DFT results

LaCoInO5 (R-3)
functional: r2SCAN+U
remark: the magnetic order is undecided
magnetic moment: 0.1 μ_B/atom

TaMo2C2 (Cmcm)
functional: r2SCAN meta-GGA
magnetic moment: 0.0 μ_B/atom

cubic CsBPO4F (P2_13, cubic)
functional: HSEsol
magnetic moment: 0.0 μ_B/atom

tetragonal Ti3W5Ru2 (P4/mmm, tetragonal)
functional: r2SCAN meta-GGA
magnetic moment: 0.0 μ_B/atom

orthorhombic Sr4ZnO5 (Cmcm, orthorhombic)
functional: r2SCAN meta-GGA
magnetic moment: 0.0 μ_B/atom

hexagonal Zr3Ti2Mn3 (P6_3/mmc, hexagonal)
functional: r2SCAN meta-GGA
magnetic moment: 0.6 μ_B/atom

triclinic SiSe3 (P-1, triclinic)
functional: r2SCAN+rVV10
magnetic moment: 0.0 μ_B/atom

Mo3Ge2 (I4/mmm)
functional: r2SCAN meta-GGA
magnetic moment: 0.0 μ_B/atom

MoS3 (C2)
functional: r2SCAN+rVV10
magnetic moment: 0.0 μ_B/atom

orthorhombic LiSi2N3 (Cmc2_1, orthorhombic)
functional: PBE0
magnetic moment: 0.0 μ_B/atom

trigonal ZnGaAlO4 (P3m1, trigonal)
functional: r2SCAN meta-GGA
magnetic moment: 0.0 μ_B/atom

monoclinic LaCo2As3 (C2/c, monoclinic)
functional: r2SCAN+rVV10
remark: the magnetic order is undecided
magnetic moment: 0.2 μ_B/atom

TiIr2O7 (P2)
functional: r2SCAN+rVV10
magnetic moment: 0.0 μ_B/atom

monoclinic ZrNO4 (C2/m, monoclinic)
functional: r2SCAN+rVV10
magnetic moment: 0.0 μ_B/atom

triclinic Si2Se3 (P-1, triclinic)
functional: r2SCAN+rVV10
magnetic moment: 0.0 μ_B/atom

tetragonal ZnSnBi2 (I-42d, tetragonal)
functional: r2SCAN+rVV10
magnetic moment: 0.0 μ_B/atom